{"formula": "gas-phase dissociation AsH(NEtMe)2 → AsH(NEtMe) + NEtMe", "xc": "B2GP-PLYP-D3(BJ)//ωB97X-D3(BJ)", "remark": "not checked against measurements", "bond dissociation energy at 0 K [eV]": 2.28}